Compound; Case; Method; Remark; 2D density of O(film)···Ru(electrode) close contacts [per nm²]; Shortest O(film)–Ru(electrode) distance [Å]; Interatomic distance averaged over O(film)···Ru(electrode) contacts [Å]; 2D density of La(film)···Ru(electrode) close contacts [per nm²]; Shortest La(film)–Ru(electrode) distance [Å]; Interatomic distance averaged over La(film)···Ru(electrode) contacts [Å]
(111)-oriented polar orthorhombic Hf0.5Zr0.5O2 (space group Pca2_1) between short-circuited (0001)-oriented ruthenium electrodes; 6 cation planes thick, ordered alloy, hcp Ru strained to fit the film, abrupt single-domain model, polarization counted from cubic fluorite, with La in place of all the outermost cations and 1/2 O removed for each outermost cation at its top interface, polarized away from the top interface, at the interface that the polarization points away from; r2SCAN+rVV10; "not checked against measurements; the film reconstructed here"; 13.3; 2.12; 2.20; 37.6; 3.19; 3.68